Simulation summary

Crystal & Space group & Functional & Result \\
\hline
RbK3I4 & P2/c & r²SCAN+rVV10 & electrons per atom (filled shells, Rb 4p) 6.0; band centre from the valence band top (filled shells, Rb 4p) -9.35 eV; electrons per atom (filled shells, K 3p) 6.0; band centre from the valence band top (filled shells, K 3p) -12.27 eV; electrons per atom (filled shells, I 5p) 5.7; band centre from the valence band top (filled shells, I 5p) -0.55 eV \\
LaYH2I4 & P-6m2 & r²SCAN+rVV10 & electrons per atom (filled shells, La 5d) 2.0; electrons per atom (filled shells, La 4f) 0.2; band centre from the valence band top (filled shells, La 4f) -1.33 eV; electrons per atom (filled shells, Y 4d) 1.9; electrons per atom (filled shells, H 1s) 1.2; band centre from the valence band top (filled shells, H 1s) -2.25 eV \\
K2SnCl4·H2O & Pnma & r2SCAN & electrons per atom (filled shells, O 2p) 5.0; band centre from the valence band top (filled shells, O 2p) -4.33 eV; electrons per atom (filled shells, H 1s) 0.4; band centre from the valence band top (filled shells, H 1s) -7.31 eV; electrons per atom (filled shells, Cl 3p) 5.6; band centre from the valence band top (filled shells, Cl 3p) -1.94 eV \\
Sn3ZnNi4La2 & P-4m2 & r2SCAN & electrons per atom (filled shells, La 5d) 2.3; band centre from the Fermi level (filled shells, La 5d) -2.37 eV; electrons per atom (filled shells, La 4f) 0.2; band centre from the Fermi level (filled shells, La 4f) -1.62 eV; electrons per atom (filled shells, Ni 3d) 8.9; band centre from the Fermi level (filled shells, Ni 3d) -1.66 eV \\
FeNbSi & Cmcm & r2SCAN & electrons per atom (filled shells, Nb 4d) 4.4; band centre from the Fermi level (filled shells, Nb 4d) -2.67 eV; electrons per atom (filled shells, Fe 3d) 6.8; band centre from the Fermi level (filled shells, Fe 3d) -2.89 eV; electrons per atom (filled shells, Si 3p) 3.0; band centre from the Fermi level (filled shells, Si 3p) -4.07 eV \\
U2CaBa3S9 & P-3m1 & r²SCAN+rVV10 & electrons per atom (filled shells, Ba 5p) 6.0; band centre from the valence band top (filled shells, Ba 5p) -13.27 eV; electrons per atom (filled shells, U 6d) 2.9; electrons per atom (filled shells, U 5f) 2.9; band centre from the valence band top (filled shells, U 5f) -1.06 eV; electrons per atom (filled shells, S 3p) 4.8 \\
Li2AcInO4 & I-42m & r2SCAN & electrons per atom (filled shells, In 5s) 0.6; band centre from the valence band top (filled shells, In 5s) -4.08 eV; electrons per atom (filled shells, In 5p) 0.8; band centre from the valence band top (filled shells, In 5p) -2.17 eV; electrons per atom (filled shells, Ac 6d) 1.2; band centre from the valence band top (filled shells, Ac 6d) -1.98 eV \\
Sc2UCa3As6 & C2/m & r2SCAN & electrons per atom (filled shells, As 4p) 4.2; band centre from the valence band top (filled shells, As 4p) -1.51 eV \\
Mn3MoTi2 & P4/mmm & r2SCAN & electrons per atom (filled shells, Ti 3d) 2.9; band centre from the Fermi level (filled shells, Ti 3d) -1.86 eV; electrons per atom (filled shells, Mo 4d) 5.3; band centre from the Fermi level (filled shells, Mo 4d) -3.17 eV; electrons per atom (filled shells, Mn 3d) 6.0; band centre from the Fermi level (filled shells, Mn 3d) -1.80 eV \\
RuC4O4F6 & P-1 & r²SCAN+rVV10 & electrons per atom (filled shells, F 2p) 5.0; band centre from the valence band top (filled shells, F 2p) -7.23 eV \\
C7H8ClNOZn & P2_12_12_1 & r²SCAN+rVV10 & electrons per atom (filled shells, N 2p) 3.7; band centre from the valence band top (filled shells, N 2p) -4.62 eV; electrons per atom (filled shells, H 1s) 0.7; band centre from the valence band top (filled shells, H 1s) -5.30 eV; electrons per atom (filled shells, Zn 3d) 10; band centre from the valence band top (filled shells, Zn 3d) -4.52 eV \\
Ba2BN2H & Pnma & r2SCAN & electrons per atom (filled shells, H 1s) 1.6; band centre from the valence band top (filled shells, H 1s) -1.35 eV \\